Simulation summary

formula; space group; case; functional; result
cubic Rh; Fm-3m, no. 225; Pd solute substituting for Rh at the 60° dislocation with Burgers vector 1/2⟨110⟩, Burgers vector 1/2⟨110⟩, line along ⟨110⟩, glide plane (111), one defect per 8.0 Å of line; DFT (PBEsol); "distance from Pd to its nearest atom (at the core) 2.61 Å; Löwdin charge of Pd (at the core) 0.22 e; distance of its best site from the core's centre 3.0 Å; excess Voronoi volume of its best site in the clean core 7.3 %"
Ir; Fm-3m; Pd on Ir's site at the 1/2⟨110⟩ 60° dislocation, Burgers vector 1/2⟨110⟩, line along ⟨110⟩, glide plane (111), one defect per 8.1 Å of line; DFT (PBEsol); "distance from Pd to its nearest atom (in the bulk) 2.73 Å; Löwdin charge of Pd (in the bulk) 0.24 e"
cubic Cu; Fm-3m, no. 225; Pd solute substituting for Cu at the edge dislocation with Burgers vector 1/2⟨110⟩, Burgers vector 1/2⟨110⟩, line along ⟨112⟩, glide plane (111), one defect per 8.7 Å of line; DFT (PBEsol); "distance from Pd to its nearest atom (at the core) 2.5 Å; Löwdin charge of Pd (at the core) -0.20 e; distance of its best site from the core's centre 5.5 Å; excess Voronoi volume of its best site in the clean core 5.8 %"
cubic W; Im-3m, no. 229; Pd solute substituting for W at the edge dislocation with Burgers vector 1/2⟨111⟩, Burgers vector 1/2⟨111⟩, line along ⟨112⟩, glide plane (110), one defect per 7.7 Å of line; DFT (PBEsol); "distance from Pd to its nearest atom (in the bulk) 2.76 Å; Löwdin charge of Pd (in the bulk) 0.33 e"